Simulation summary

Task: estimate the ωB97M-V/SMD//B3LYP-D4 result for the third transition state in the aqueous cleavage of the Si-N bond of Si(NHSiH3)2F-NHSiH3 (a cluster model of silicon nitride) by OH⁻ (3 further explicit waters, etchant at 1 mol/L, associative path; at this point: Si-N breaks and H transfer).
Answer: Wiberg bond index (WBI) for the Si-N bond to the departing group 0.31, charge of the central Si in Knizia's intrinsic atomic orbital scheme 1.78 e and IAO partial charge of the leaving nitrogen atom -0.96 e

Task: estimate the ωB97M-V/SMD//B3LYP-D4 result for the fourth transition state in the aqueous cleavage of the Si-N bond of Si(NHSiH3)2F-NHSiH3 (a cluster model of silicon nitride) by acid hydrolysis with H3O⁺ (3 further explicit waters, etchant at 1 mol/L, associative path; at this point: Si-N breaks).
Answer: Wiberg bond index (WBI) for the Si-N bond to the departing group 0.16, charge of the central Si in Knizia's intrinsic atomic orbital scheme 1.87 e and IAO partial charge of the leaving nitrogen atom -0.99 e

Task: estimate the ωB97M-V/SMD//B3LYP-D4 result for the first intermediate on the Si–N cleavage pathway for H₂PO₄⁻ attack on the SiN_x model cluster Si(NHSiH₃)₂(OH)-NHSiH₃ in water (3 further explicit waters, etchant at 1 mol/L, associative path; at this point: adduct).
Answer: Wiberg bond index (WBI) for the Si-N bond to the departing group 0.72, charge of the central Si in Knizia's intrinsic atomic orbital scheme 1.74 e and IAO partial charge of the leaving nitrogen atom -1.16 e

Q: What does ωB97M-V/SMD//B3LYP-D4 give for the first transition state for Si-N bond breaking in silicon nitride wet etching (cluster model Si(NHSiH₃)₂(NH₂)-NHSiH₃, aqueous, H2O attack assisted by H₃PO₄) (3 further explicit waters, etchant at 1 mol/L, associative path; at this point: Si-O forms)?
A: The Wiberg bond index (WBI) for the Si-N bond to the departing group is 0.79, the charge of the central Si in Knizia's intrinsic atomic orbital scheme is 1.72 e, the IAO partial charge of the leaving nitrogen atom is -1.18 e and the Wiberg bond order (WBO) of the forming silicon–oxygen bond is 0.20.

Task: estimate the ωB97M-V/SMD//B3LYP-D4 result for TS3 (Si–N bond cleavage, Si nitride model cluster Si(NH₂)₃-NH₂, aqueous OH⁻ etchant) (3 further explicit waters, etchant at 1 mol/L, associative path; at this point: Si-N breaks and H transfer).
Answer: Wiberg bond index (WBI) for the Si-N bond to the departing group 0.22, charge of the central Si in Knizia's intrinsic atomic orbital scheme 1.74 e and IAO partial charge of the leaving nitrogen atom -0.80 e

Q: What does ωB97M-V/SMD//B3LYP-D4 give for intermediate 1 for Si-N cleavage of Si(NH₂)₃-NHSiF₃ (Si3N4 cluster model) by H₃PO₄ in aqueous solution (3 further explicit waters, etchant at 1 mol/L, associative path; at this point: adduct)?
A: The Wiberg bond index (WBI) for the Si-N bond to the departing group is 0.69, the charge of the central Si in Knizia's intrinsic atomic orbital scheme is 1.73 e, the IAO partial charge of the leaving nitrogen atom is -1.21 e and the Si–O Wiberg index for the newly created bond is 0.31.

Task: estimate the ωB97M-V/SMD//B3LYP-D4 result for the first intermediate formed when water, aided by H₃PO₄, cleaves the Si-N bond of the silicon nitride model cluster Si(NHSiH₃)F₂-NHSiH₃ in aqueous solution (3 further explicit waters, etchant at 1 mol/L, associative path; at this point: adduct).
Answer: Wiberg bond index (WBI) for the Si-N bond to the departing group 0.74, charge of the central Si in Knizia's intrinsic atomic orbital scheme 1.86 e, IAO partial charge of the leaving nitrogen atom -1.17 e and Si–O Wiberg index for the newly created bond 0.45

Q: What does ωB97M-V/SMD//B3LYP-D4 give for intermediate 1 for Si-N cleavage of SiF₃-NHSi(OH)₃ (Si3N4 cluster model) by HF in aqueous solution (3 further explicit waters, etchant at 1 mol/L, associative path; at this point: adduct)?
A: The Wiberg bond index (WBI) for the Si-N bond to the departing group is 0.76, the charge of the central Si in Knizia's intrinsic atomic orbital scheme is 2.01 e and the IAO partial charge of the leaving nitrogen atom is -1.22 e.

Task: estimate the ωB97M-V/SMD//B3LYP-D4 result for the transition state of the second step of aqueous silicon–nitrogen bond cleavage by HCl in the silicon nitride model compound SiF₃–N(SiH₃)₂ (3 further explicit waters, etchant at 1 mol/L, its parts already together, associative path; at this point: H transfer).
Answer: Wiberg bond index (WBI) for the Si-N bond to the departing group 0.75, charge of the central Si in Knizia's intrinsic atomic orbital scheme 1.97 e and IAO partial charge of the leaving nitrogen atom -1.33 e

Q: What does ωB97M-V/SMD//B3LYP-D4 give for the sixth transition state in the aqueous cleavage of the Si-N bond of Si(NH2)2F-N(SiH3)2 (a cluster model of silicon nitride) by water (3 further explicit waters, in pure water, associative path; at this point: H transfer)?
A: The Wiberg bond index (WBI) for the Si-N bond to the departing group is 0.40, the charge of the central Si in Knizia's intrinsic atomic orbital scheme is 1.79 e and the IAO partial charge of the leaving nitrogen atom is -1.09 e.

Q: What does ωB97M-V/SMD//B3LYP-D4 give for the first intermediate in the aqueous cleavage of the Si-N bond of SiH2(NH2)-NHSiH3 (a cluster model of hydrogen-rich nitride or polysilazane) by acid hydrolysis with H3O⁺ (3 further explicit waters, etchant at 1 mol/L, associative path; at this point: adduct)?
A: The Wiberg bond index (WBI) for the Si-N bond to the departing group is 0.78, the charge of the central Si in Knizia's intrinsic atomic orbital scheme is 1.24 e, the IAO partial charge of the leaving nitrogen atom is -1.17 e and the Si–O Wiberg index for the newly created bond is 0.40.

Q: What does ωB97M-V/SMD//B3LYP-D4 give for the second intermediate in the aqueous cleavage of the Si-N bond of Si(OH)2-NH in the ring Si(OH)2NH(SiH2NH)3 (a cluster model of silicon nitride) by OH⁻ (3 further explicit waters, etchant at 1 mol/L, associative path; at this point: adduct)?
A: The Wiberg bond index (WBI) for the Si-N bond to the departing group is 0.36, the charge of the central Si in Knizia's intrinsic atomic orbital scheme is 1.80 e and the IAO partial charge of the leaving nitrogen atom is -0.96 e.

Task: estimate the ωB97M-V/SMD//B3LYP-D4 result for the third intermediate in the aqueous cleavage of the Si-N bond of SiF2-NH in the ring SiF2NH(SiH2NH)2 (a cluster model of silicon nitride) by F⁻ (3 further explicit waters, etchant at 1 mol/L, associative path; at this point: adduct).
Answer: Wiberg bond index (WBI) for the Si-N bond to the departing group 0.38, charge of the central Si in Knizia's intrinsic atomic orbital scheme 1.88 e, IAO partial charge of the leaving nitrogen atom -0.94 e and Si–O Wiberg index for the newly created bond 0.59

Q: What does ωB97M-V/SMD//B3LYP-D4 give for the second intermediate in the aqueous cleavage of the Si-N bond of Si(OH)2-NH in the ring Si(OH)2NH(SiH2NH)3 (a cluster model of silicon nitride) by HF2⁻ (3 further explicit waters, etchant at 1 mol/L, associative path; at this point: adduct)?
A: The Wiberg bond index (WBI) for the Si-N bond to the departing group is 0.79, the charge of the central Si in Knizia's intrinsic atomic orbital scheme is 1.85 e, the IAO partial charge of the leaving nitrogen atom is -1.18 e and the Si–F Wiberg index for the newly created bond is 0.47.

Q: What does ωB97M-V/SMD//B3LYP-D4 give for the third transition state in the aqueous cleavage of the Si-N bond of Si(NH2)3-NH2 (a cluster model of silicon nitride) by HF with H3PO4 (3 further explicit waters, etchant at 1 mol/L, its parts already together, associative path; at this point: Si-O forms and H transfer)?
A: The Wiberg bond index (WBI) for the Si-N bond to the departing group is 0.53, the charge of the central Si in Knizia's intrinsic atomic orbital scheme is 1.82 e, the IAO partial charge of the leaving nitrogen atom is -0.79 e and the Wiberg bond order (WBO) of the forming silicon–oxygen bond is 0.07.

Task: estimate the ωB97M-V/SMD//B3LYP-D4 result for the fifth intermediate in the aqueous cleavage of the Si-N bond of Si(NH2)3-N(SiH3)2 (a cluster model of silicon nitride) by water (helped by NH4⁺) (3 further explicit waters, etchant at 1 mol/L, associative path; at this point: adduct).
Answer: Wiberg bond index (WBI) for the Si-N bond to the departing group 0.47, charge of the central Si in Knizia's intrinsic atomic orbital scheme 1.72 e and IAO partial charge of the leaving nitrogen atom -1.12 e

Q: What does ωB97M-V/SMD//B3LYP-D4 give for the third transition state of HF-aided water attack on the silicon nitride model cluster Si(NHSiH₃)₂F-NHSiH₃ in aqueous solution (Si–N cleavage pathway) (3 further explicit waters, etchant at 1 mol/L, associative path; at this point: Si-N breaks)?
A: The Wiberg bond index (WBI) for the Si-N bond to the departing group is 0.16, the charge of the central Si in Knizia's intrinsic atomic orbital scheme is 1.84 e and the IAO partial charge of the leaving nitrogen atom is -0.99 e.

Task: estimate the ωB97M-V/SMD//B3LYP-D4 result for the second intermediate in the aqueous cleavage of the Si-N bond of Si(SiH3)(NH2)2-NHSiH3 (a cluster model of silicon-rich nitride) by acid hydrolysis with H3O⁺ (3 further explicit waters, etchant at 1 mol/L, associative path; at this point: adduct).
Answer: Wiberg bond index (WBI) for the Si-N bond to the departing group 0.71, charge of the central Si in Knizia's intrinsic atomic orbital scheme 1.37 e, IAO partial charge of the leaving nitrogen atom -1.13 e and Si–O Wiberg index for the newly created bond 0.56

Task: estimate the ωB97M-V/SMD//B3LYP-D4 result for the third transition state in the aqueous cleavage of the Si-N bond of SiCl(OH)2-NHSiH3 (a cluster model of nitride with leftover Cl) by water (3 further explicit waters, in pure water, associative path; at this point: H transfer).
Answer: Wiberg bond index (WBI) for the Si-N bond to the departing group 0.63, charge of the central Si in Knizia's intrinsic atomic orbital scheme 1.75 e and IAO partial charge of the leaving nitrogen atom -1.08 e

Task: estimate the ωB97M-V/SMD//B3LYP-D4 result for the first transition state in the aqueous cleavage of the Si-N bond of Si(OH)3-NHSiF3 (a cluster model of silicon nitride) by acid hydrolysis with H3O⁺ (3 further explicit waters, etchant at 1 mol/L, associative path; at this point: Si-O forms).
Answer: Wiberg bond index (WBI) for the Si-N bond to the departing group 0.49, charge of the central Si in Knizia's intrinsic atomic orbital scheme 1.91 e, IAO partial charge of the leaving nitrogen atom -1.01 e and Wiberg bond order (WBO) of the forming silicon–oxygen bond 0.08

Task: estimate the ωB97M-V/SMD//B3LYP-D4 result for the third transition state in the aqueous cleavage of the Si-N bond of Si(NHSiH3)2(OH)-NHSiH3 (a cluster model of silicon nitride) by water (helped by NH3) (3 further explicit waters, etchant at 1 mol/L, associative path; at this point: H transfer).
Answer: Wiberg bond index (WBI) for the Si-N bond to the departing group 0.56, charge of the central Si in Knizia's intrinsic atomic orbital scheme 1.74 e and IAO partial charge of the leaving nitrogen atom -1.03 e

Q: What does ωB97M-V/SMD//B3LYP-D4 give for the fourth transition state in the aqueous cleavage of the Si-N bond of SiH2(NH2)-NHSiH3 (a cluster model of hydrogen-rich nitride or polysilazane) by F⁻ (3 further explicit waters, etchant at 1 mol/L, associative path; at this point: H transfer)?
A: The Wiberg bond index (WBI) for the Si-N bond to the departing group is 0.48, the charge of the central Si in Knizia's intrinsic atomic orbital scheme is 1.31 e and the IAO partial charge of the leaving nitrogen atom is -1.04 e.

Task: estimate the ωB97M-V/SMD//B3LYP-D4 result for the fourth transition state in the aqueous cleavage of the Si-N bond of Si(NH2)(OH)2-NHSiH3 (a cluster model of silicon nitride) by OH⁻ (3 further explicit waters, etchant at 1 mol/L, associative path; at this point: H transfer).
Answer: Wiberg bond index (WBI) for the Si-N bond to the departing group 0.47, charge of the central Si in Knizia's intrinsic atomic orbital scheme 1.79 e and IAO partial charge of the leaving nitrogen atom -1.04 e

Task: estimate the ωB97M-V/SMD//B3LYP-D4 result for the first intermediate formed when water, aided by H₃PO₄, cleaves the Si-N bond of the silicon nitride model cluster Si(NHSiH₃)₂F-NHSiH₃ in aqueous solution (3 further explicit waters, etchant at 1 mol/L, associative path; at this point: adduct).
Answer: Wiberg bond index (WBI) for the Si-N bond to the departing group 0.70, charge of the central Si in Knizia's intrinsic atomic orbital scheme 1.76 e, IAO partial charge of the leaving nitrogen atom -1.16 e and Si–O Wiberg index for the newly created bond 0.40

Task: estimate the ωB97M-V/SMD//B3LYP-D4 result for the first intermediate in the aqueous cleavage of the Si-N bond of Si(NH2)(OH)2-NHSiH3 (a cluster model of silicon nitride) by water (helped by H3PO4) (3 further explicit waters, etchant at 1 mol/L, associative path; at this point: adduct).
Answer: Wiberg bond index (WBI) for the Si-N bond to the departing group 0.78, charge of the central Si in Knizia's intrinsic atomic orbital scheme 1.81 e and IAO partial charge of the leaving nitrogen atom -1.19 e

Q: What does ωB97M-V/SMD//B3LYP-D4 give for the second transition state in the aqueous cleavage of the Si-N bond of Si(NH2)3-NHSiH3 (a cluster model of silicon nitride) by F⁻ (3 further explicit waters, etchant at 1 mol/L, associative path; at this point: H transfer)?
A: The Wiberg bond index (WBI) for the Si-N bond to the departing group is 0.45, the charge of the central Si in Knizia's intrinsic atomic orbital scheme is 1.75 e and the IAO partial charge of the leaving nitrogen atom is -1.03 e.

Q: What does ωB97M-V/SMD//B3LYP-D4 give for the second transition state in the aqueous cleavage of the Si-N bond of Si(NH2)2F-NHSiH3 (a cluster model of silicon nitride) by HCl (3 further explicit waters, etchant at 1 mol/L, its parts already together, associative path; at this point: H transfer)?
A: The Wiberg bond index (WBI) for the Si-N bond to the departing group is 0.81, the charge of the central Si in Knizia's intrinsic atomic orbital scheme is 1.82 e and the IAO partial charge of the leaving nitrogen atom is -1.18 e.

Task: estimate the ωB97M-V/SMD//B3LYP-D4 result for transition state 1 of the aqueous SiH(OH)₂-NHSiH₃ + HF reaction (Si-N cleavage, silicon nitride cluster model) (3 further explicit waters, etchant at 1 mol/L, associative path; at this point: Si-F forms).
Answer: Wiberg bond index (WBI) for the Si-N bond to the departing group 0.55, charge of the central Si in Knizia's intrinsic atomic orbital scheme 1.62 e, IAO partial charge of the leaving nitrogen atom -0.96 e and Wiberg bond order (WBO) of the forming silicon–fluorine bond 0.16

Task: estimate the ωB97M-V/SMD//B3LYP-D4 result for the first intermediate in the aqueous cleavage of the Si-N bond of Si(NH2)3-NH2 (a cluster model of silicon nitride) by water (helped by acetic acid) (3 further explicit waters, etchant at 1 mol/L, associative path; at this point: adduct).
Answer: Wiberg bond index (WBI) for the Si-N bond to the departing group 0.43, charge of the central Si in Knizia's intrinsic atomic orbital scheme 1.71 e, IAO partial charge of the leaving nitrogen atom -0.77 e and Si–O Wiberg index for the newly created bond 0.45

Q: What does ωB97M-V/SMD//B3LYP-D4 give for the third transition state of H₃PO₄-aided water attack on the silicon nitride model cluster Si(NH₂)₂(OH)-NH₂ in aqueous solution (Si–N cleavage pathway) (3 further explicit waters, etchant at 1 mol/L, associative path; at this point: Si-N breaks)?
A: The Wiberg bond index (WBI) for the Si-N bond to the departing group is 0.17, the charge of the central Si in Knizia's intrinsic atomic orbital scheme is 1.83 e and the IAO partial charge of the leaving nitrogen atom is -0.83 e.

Task: estimate the ωB97M-V/SMD//B3LYP-D4 result for the first intermediate in the aqueous cleavage of the Si-N bond of Si(OH)3-NHSi(OH)3 (a cluster model of silicon nitride) by F⁻ (3 further explicit waters, etchant at 1 mol/L, associative path; at this point: adduct).
Answer: Wiberg bond index (WBI) for the Si-N bond to the departing group 0.72, charge of the central Si in Knizia's intrinsic atomic orbital scheme 1.86 e, IAO partial charge of the leaving nitrogen atom -1.22 e and Si–F Wiberg index for the newly created bond 0.42

Task: estimate the ωB97M-V/SMD//B3LYP-D4 result for the first transition state in the aqueous cleavage of the Si-N bond of Si(NHSiH3)(NH2)2-NH2 (a cluster model of silicon nitride) by water (helped by H3PO4) (3 further explicit waters, etchant at 1 mol/L, associative path; at this point: Si-O forms).
Answer: Wiberg bond index (WBI) for the Si-N bond to the departing group 0.77, charge of the central Si in Knizia's intrinsic atomic orbital scheme 1.74 e, IAO partial charge of the leaving nitrogen atom -0.98 e and Wiberg bond order (WBO) of the forming silicon–oxygen bond 0.18